DFT results

Within r2SCAN meta-GGA, Mn substituting for Al at the Σ5 (210)[001] symmetric tilt grain boundary in CsCl-type NiAl (5.45 solute atoms per nm²) is found to have a d_min(Mn-Ni) of 2.50 Å, a d_min(Mn-Al) of 2.84 Å, a closest Mn-Mn approach of 2.86 Å, a net atomic charge of the Mn solute from Bader analysis of 0.56 e, a solute-induced expansion normal to the boundary (relative to the clean boundary) of -0.02 Å and a μ(Mn solute) of 3.75 Bohr magnetons.